At the HSE03 level, a sheet of In2TeSe shows an ionization energy of 5.5 eV. According to PBE+D3, rhombohedral Al2 As4 In3 Sb1(11-20) surface (space group R3m) (6.5 Å film) has an ionization energy of 4.9 eV.